{"compound": "Zr2Hf3Sc", "space_group": "P-62m", "method": "DFT-r2SCAN", "bulk elastic modulus [GPa]": 96}